With transition-state theory on r²SCAN+rVV10, we obtain for MoCl5 adsorbed on a full inhibitor layer of hexanethiol (bound by HexSH + OH* → C6H13S* + H2O; 4.5 per nm²) on non-crystalline Al2O3 with 7.2 surface OH groups per square nanometer (1.11 nm² cell, gas at 10 Pa) (remark: not checked against measurements; one patch of a glass that a learned potential made; the adsorbed precursor has a lower state, perhaps behind a barrier; the slab has a lower form; with estimated vibrations) a log10 of the fractional coverage of physisorbed or chemisorbed intact molecules in equilibrium with the gas at 400 °C, not counting reactions of -9.5. Calculations on the reaction SiCl4 → SiCl3* + Cl* (dissociative adsorption) on bare Si(100), with buckled dimers (p(2×2)) (1.18 nm² cell) with r²SCAN+rVV10 (remark: this method missed its lab check on barriers) yield an intrinsic activation energy (adsorbed state to transition state) of 0.25 eV, a TS energy relative to isolated reactants of -0.19 eV, a reverse activation energy of 2.09 eV and an overall barrier Eb (biggest climb from any state to a downstream state in the energy diagram) of 0.25 eV. Calculations on the anatase polymorph of TiO2 with 1 O-site vacancy and substitution of 2 Ti by Y per 16 formula units (lowest arrangement found, stress-free, space group Pm, the ideal anatase cell's axes a ≤ b) with DFT-LDA (remark: not checked against measurements; the anatase cell is probably only metastable; functionals disagree on whether it's polar; the cell is polar, so this may be a frozen ferroelectric's response; includes local shifts around the defects) yield an ionic polarisation using formal charges of 1.9 μC cm⁻². Calculations on the gas-phase reaction Ti(C5Me5)(OiPr)3 → Ti(C5Me5)(OiPr)2 + OiPr with ωB97M-V//PBE0-D3(BJ) (remark: not checked against measurements) yield a bond dissociation enthalpy, ΔH_298 of 360.3 kJ mol⁻¹, a Gibbs free energy change of the reaction at 298 K and 1 bar of 298 kJ mol⁻¹, a Gibbs free energy change of the reaction at 500 K and 1 bar of 253 kJ mol⁻¹ and a Gibbs free energy change of the reaction at 700 K and 1 bar of 208 kJ mol⁻¹. Calculations on the aqueous equilibrium [TeCl5]⁻ + Cl⁻ ⇌ [TeCl6]²⁻ with r²SCAN-D4/SMD//B3LYP-D4 with no outer waters (remark: the same calculation in ωB97M-V/SMD missed its lab check; the method's mean absolute error on like measurements is 8.8 log units) yield a binding constant expressed as log10 K at 25 °C of 8.3. With r²SCAN, we obtain for an O vacancy holding one H in amorphous In-Ga oxide (In:Ga = 2:1) (mean over sites) (remark: a learned potential made the glass; not checked against measurements; the RPA puts such levels lower in energy; leaves out sites that trap nothing, so probably too deep for the whole film; some of its traps are shallow in r2SCAN, and may ionise in a larger cell) a trap depth Ec − Et (+/-) of -1.24 eV and a (+1/-1) charge transition level below the conduction band minimum, after any downhill hop in each charge state of -1.35 eV. Calculations on the gas-phase dissociative ionization e⁻ + HfCl3(SMe) → HfCl2(SMe) + Cl⁺ + 2 e⁻ with PBE0-D3(BJ)//ωB97X-D3(BJ) (remark: not checked against measurements) yield a thermochemical threshold Eth(0 K) of 18.23 eV. Calculations on the gas-phase dissociation ZnCl(dmp)⁻ → Zn(dmp) + Cl⁻ (dmp: 3-dimethylaminopropyl) with ωB97M-V//ωB97X-D3(BJ) (remark: not checked against measurements; the ion is at best metastable; a dipole-bound anion wouldn't show in this basis) yield an energy change on dissociation at 0 K of 1.13 eV. With r²SCAN, we obtain for an O atom (bonded to 1 Ga and 2 Zn at 1.83 to 1.95 Å) (the lower in coupling of 2 such) in amorphous InGaZnO4 (cooled at 3 K/ps) (defect-free, quenched sample 2) (remark: such values missed their lab check; a learned potential made the glass) a ¹⁷O quadrupole coupling constant (C_Q) of 4.76 MHz and a η (EFG) of 0.17. Calculations on the Si(NH2)3-NHCH3 cluster model of SiCN at the third transition state of silicon–nitrogen bond scission by OH⁻ in water (3 further explicit waters, etchant at 1 mol/L, associative path; at this point: Si-N breaks) with ωB97M-V/SMD//B3LYP-D4 yield a Wiberg index of the scissile Si–N bond to the leaving group of 0.06, an IAO net charge q(Si) of the central atom of 1.79 e and an IAO charge on the leaving N of -0.70 e. With r²SCAN+rVV10, we obtain for PF3 adsorbed on bare Cu(111) (coverage 1.14 per nm², intact) a shortest P-Cu bond length between adsorbate and surface of 2.14 Å and a largest change in P–F bond distance upon adsorption of -0.013 Å. With ωB97M-V//ωB97X-D3(BJ), we obtain for the gas-phase dissociation AlMe2(StBu)⁺ → AlMe2⁺ + StBu (remark: not checked against measurements) an energy change on dissociation at 0 K of 1.81 eV. Calculations on the aqueous cleavage of the Si-H bond of SiH(SiH3)2-H (a cluster model of silicon) by HF with HCl (3 further explicit waters, etchant at 1 mol/L, its parts already together, direct path with no adduct) with DLPNO-CCSD(T)/CBS//B3LYP-D4 plus ωB97M-V/SMD solvation (remark: this method missed its lab check) yield a Gibbs free energy of the reactant complex relative to the separated reactants at 25 °C of 32.4 kJ mol⁻¹, a Gibbs energy of the activated complex minus that of the isolated reactants at 25 °C (Si–F formation and Si–H rupture with 3-fold hydrogen transfer) of 106.3 kJ mol⁻¹ and a relative free energy of the product complex (PC) at 25 °C, with the sum of the isolated reactants set to zero of -42.3 kJ mol⁻¹. Calculations on (diisopropylamino)silane adsorbed on bare Mo(110) (1.12 nm² cell) with RPBE//r²SCAN+rVV10 (remark: not checked against measurements) yield a molecular E_ads, negative for exothermic adsorption of -1.78 eV. With RPBE, we obtain for a single Cu adatom on C2/m CuAl(20-1) with mixed Al/Cu termination (top atoms shifted to the lowest form found in the cut's own cell, cell with β = 125°) (remark: the same calculation in r2SCAN missed its lab check on pure metals' adatoms; this form of the face wouldn't be stable in equilibrium) a barrier height for migration along the [0-10] direction of 0.47 eV, a Q∥ (E_f + Em) for diffusion parallel to [0-10], stoichiometric crystal at 300 °C of 0.98 eV, a migration barrier across [0-10] of 1.08 eV and an Arrhenius activation energy for diffusion (formation + migration) at right angles to [0-10], stoichiometric material at 300 °C of 1.59 eV. With GGA-PBEsol, we obtain for atomic site-swapping disorder in Al5W (P6322) (long-range order parameter 0.74, where 1 is ordered and 0 random) a density of states at the Fermi level of 0.34 states/(eV atom) and an E − E_perfect per atom of 0.082 eV per atom. With CCSD(T)//ωB97X-D3(BJ), we obtain for the gas-phase ion-pair formation e⁻ + AlH2(NEtMe2) → AlH(NEtMe2)⁺ + H⁻ + e⁻ (remark: not checked against measurements) a thermochemical threshold Eth(0 K) of 7.92 eV. With HSE06//r²SCAN+rVV10, we obtain for pristine AlN(10-10) after adsorption of 1.1 HF/nm² (0.93 nm² cell) a valence-band maximum (VBM) of the upper half-slab on the absolute vacuum scale of -6.68 eV and a LUMO level of the upper half of the slab relative to vacuum of -2.57 eV. With transition-state theory on r²SCAN+rVV10, we obtain for the reaction O-H* + MoO2Cl2 → O-MoO2Cl* + HCl at a full inhibitor layer of tris(dimethylamino)(methyl)silane (bound by SiMe(NMe2)3 + H* → SiC5H15N2* + C2H7N; 1.4 per nm²), less one molecule per cell, on non-crystalline SiO2 with 4.1 surface OH groups per square nanometer (1.45 nm² cell, gas at 10 Pa) (remark: not checked against measurements; one patch of a glass that a learned potential made; the slab has a lower form; with estimated vibrations) an Arrhenius activation energy of the reaction from the adsorbed state at 400 °C of 0.74 eV, a log10 of the first-order pre-exponential factor for reaction of the adsorbed species in s⁻¹ at 400 °C of 13.2, a log10(k/s⁻¹) from the adsorbed state at 400 °C of 7.7, a log10 of the rate constant of the reverse reaction in s⁻¹ at 400 °C of 9.3, an Ea,des of the gaseous product at 400 °C (Arrhenius) of 0.52 eV and a log10 of the attempt frequency for desorption of the volatile product in s⁻¹ at 400 °C of 16.0. Calculations on the polar o-phase of Hf0.5Zr0.5O2 (Pca2_1) with Si substituting 3.12% of the cations and 1.56% of the O sites left vacant without charge compensation (stress-free, one quasi-random Zr16Hf15SiO63 cell, single domain, axis 1 the long one and 3 along the polarization as counted from fluorite) with DFT-LDA (remark: not checked against measurements) yield a C44 of 86 GPa, a C55 of 92 GPa and a C66 of 121 GPa. Calculations on a S-on-O substitution in monoclinic hafnium oxide (on the O site with 3 Hf neighbours at a mean 2.08 Å, net spin 0 μB at charge +2 and 1 μB at charge +1) with r²SCAN (remark: it has rearranged away from the named sites; one charge is never the lowest (negative U); such values missed their lab check) yield an emission FWHM at 0 K for electron capture in charge state +2 of 0.57 eV. With r²SCAN, we obtain for orthorhombic antipolar Hf0.5Zr0.5O2 (space group No. 61, Pbca) containing indium on 12.5% of its cation sites and charge-balancing oxygen vacancies on 3.12% of its O sites (stress-free, one quasi-random Hf14Zr14In4O62 cell) (remark: not checked against measurements) a theoretical band-gap energy (counting any defect levels) of 4.12 eV. With GGA-PBEsol, we obtain for a P-on-Al substitution in nickel monoaluminide (Pm-3m) (remark: not checked against measurements) a formation energy above that of the most favorable P site, at the Ni-rich extreme where the formation energy of a native defect falls to zero of 0.00 eV, a formation energy above that of the most favorable P site, at the Al-rich extreme where the formation energy of a native defect falls to zero of 0.00 eV and a ΔEf relative to the most stable P site (midpoint chemical potentials) of 0.00 eV. With HSE, we obtain for Ni at an interstitial site in hexagonal lanthanum oxide (P-3m1) (with the pure elements as reservoirs) (remark: a lower state may be missing; a hybrid suits this metal reservoir poorly; not checked against measurements) an E_form (EF at midgap) of 2.26 eV, a favoured charge state with the Fermi energy at the middle of the band gap of 1 e, a defect formation energy at the valence band maximum (q = +4) of -3.62 eV, a defect formation energy at the valence band maximum (q = +3) of -3.42 eV, a defect formation energy at the valence band maximum (q = +2) of -2.94 eV and a defect formation energy at the valence band maximum (q = +1) of -0.38 eV.